When In2GaP2As (Imm2) is calculated with r2SCAN meta-GGA, the formation energy is -0.41 eV per atom.
When C4 Ta3 Ti1 (Cmmm) is calculated with PET-MAD-S 1.6 (machine-learned potential), the formation energy is -0.84 eV per atom.